DFT results

optB88-vdW predicts that Sn3SiO8 (space group R-3, No. 148) ((0001) in-plane biaxial strain of -1%) has a mh* (harmonic average over directions) of 3.137 m₀, an E_strained − E_unstrained of 3.240 meV/atom and an average in-plane stress (tensile positive) of -4.967 GPa. RPBE gives Rb2Se3 (space group Cmc21, No. 36) (-2.25% uniaxial strain parallel to [010]) (remark: doubtful) a mh* (harmonic average over directions) of 1.377 m₀. r2SCAN predicts that cubic perovskite lead metastannate (remark: doubtful) has a mh* (harmonic average over directions) of 1.432 m₀. LDA predicts that Li2TiWF12 (space group R-3m, No. 166) ((0001) in-plane biaxial strain of -3%) has a mh* (harmonic average over directions) of 5.046 m₀. MS2 predicts that Sr3HfTiO7 (space group I4mm) has a mh* (harmonic average over directions) of 1.394 m₀. PBE gives SiO2 (silica) (space group Cc, No. 9) (+1% uniaxial strain parallel to [010]) (remark: doubtful) a mh* (harmonic average over directions) of 2.801 m₀. MS2 gives Cs2CdSe2O6 (space group R-3m) (+1.5% biaxial strain in the (10-10) plane) (remark: doubtful) a mh* (harmonic average over directions) of 2.223 m₀. PBEsol predicts that Sn3GeSi2N8 (space group Pm, No. 6) ((001) biaxial strain, ε∥ = +2.4%, ε⊥ = 0) (remark: doubtful) has a mh* (harmonic average over directions) of 1.668 m₀. WC gives TiSn4S8Se2 (space group P3m1, No. 156) (remark: doubtful: the gap is so narrow that the bands may be inverted) a mh* (harmonic average over directions) of 0.572 m₀. LDA gives ScAl2B5As8 (space group Cm) (remark: doubtful: the gap is so narrow that the bands may be inverted) a mh* (harmonic average over directions) of 0.224 m₀. PBE predicts that Ca2TiSnO6 (space group P4/mmm, No. 123) (remark: doubtful) has a mh* (harmonic average over directions) of 1.162 m₀. PBE gives CdZn4S5 (space group P3m1, No. 156) ((0001) biaxial strain, ε∥ = +2%, ε⊥ = 0) a mh* (harmonic average over directions) of 0.644 m₀. r2SCAN predicts that K2Li8TaNbO10 (space group P1, No. 1) ((010) biaxial strain, ε∥ = +1.6%, ε⊥ = 0) (remark: doubtful) has a mh* (harmonic average over directions) of 2.391 m₀. PBE predicts that HfGeSi2O8 (space group Pmmm) (+3.6% uniaxial strain along [100]) has a mh* (harmonic average over directions) of 1.669 m₀, an E_strained − E_unstrained of 13.99 meV/atom and a uniaxial stress σ (positive in tension) of 12.54 GPa. PBE predicts that a sheet of Al3Se2S (remark: doubtful) has a mh* (harmonic average over directions) of 2.973 m₀. PBE gives a 2D sheet of GeSe (germanium selenide) (+0.75% equibiaxial in-plane strain) a mh* (harmonic average over directions) of 0.230 m₀, an E_strained − E_unstrained of 0.457 meV/atom and an average in-plane stress σ2D (+ tensile, − compressive) of 0.378 N/m. PBEsol gives LaYAl2O6 (space group I-42m, No. 121) ((001) biaxial strain, ε∥ = -3%, ε⊥ = 0) (remark: doubtful) a mh* (harmonic average over directions) of 0.937 m₀. PBEsol predicts that Rb2K3Cl5 (space group C2/m, No. 12) ((001) in-plane biaxial strain of +1%) (remark: doubtful) has a mh* (harmonic average over directions) of 1.360 m₀. r2SCAN predicts that GeSiO4 (space group P321, No. 150) ((0001) biaxial strain, ε∥ = -2.4%, ε⊥ = 0) has a mh* (harmonic average over directions) of 2.118 m₀, an E_strained − E_unstrained of 5.905 meV/atom and an average in-plane stress (tensile positive) of -2.057 GPa. r2SCAN gives HgIn2S4 (mercury indium sulfide) (space group I-4, No. 82) a mh* (harmonic average over directions) of 0.429 m₀. r2SCAN predicts that Pb2ZrSnO6 (space group P4/mmm, No. 123) (at a pressure of 16 GPa) has a mh* (harmonic average over directions) of 0.481 m₀. r2SCAN gives Ta3NbN4O4 (space group Cm, No. 8) ((001) biaxial strain, ε∥ = +3%, ε⊥ = 0) (remark: doubtful) a mh* (harmonic average over directions) of 1.262 m₀ and an E_strained − E_unstrained of 37.84 meV/atom. PBEsol gives In2GaScN4 (space group I-4) (remark: doubtful) a mh* (harmonic average over directions) of 2.830 m₀. r2SCAN predicts that La4LuSc3O12 (space group P-1) (+3% shear strain between [010] and [100]) (remark: doubtful) has a mh* (harmonic average over directions) of 1.198 m₀. MS2 predicts that VFeSb (space group F-43m) (on the lattice of NbFeSb) (remark: doubtful: the cells may be in different spin or electronic states, so their differences needn't come from the stated change) has a mh* (harmonic average over directions) of 0.668 m₀. GLLB-SC predicts that ZrTiO4 (zirconium titanate) (space group P21/m, No. 11) (at a pressure of 6 GPa) (remark: doubtful: the cell's symmetry or starting geometry may have kept it from a lower structure) has a mh* (harmonic average over directions) of 2.377 m₀. PBEsol gives YAl4BN6 (space group P3m1, No. 156) a mh* (harmonic average over directions) of 0.736 m₀. r2SCAN predicts that Cd3ZnSe2Te2 (space group Cm, No. 8) (-2% uniaxial strain parallel to [001]) has a mh* (harmonic average over directions) of 0.235 m₀, an E_strained − E_unstrained of 1.867 meV/atom and a uniaxial stress σ (positive in tension) of -0.910 GPa. mBJ predicts that ZrO2 (space group P42/nmc) (-1.2% biaxial strain in the (110) plane) (remark: doubtful) has a mh* (harmonic average over directions) of 1.508 m₀. PBEsol predicts that InAl2PAs2 (space group I-4m2, No. 119) (at a pressure of 1 GPa) has a mh* (harmonic average over directions) of 0.208 m₀. LDA gives Sn2Si2SO7 (space group Cm, No. 8) (remark: doubtful) a mh* (harmonic average over directions) of 0.988 m₀. vdW-DF gives Sr2LaRuO6 (space group R-3, No. 148) ((11-20) in-plane biaxial strain of +3%) (remark: doubtful) a mh* (harmonic average over directions) of 3.069 m₀.